Simulation summary

PBEsol predicts that La2Br4ICl (space group Amm2) (at 2 GPa) has a static relative permittivity of 9.8.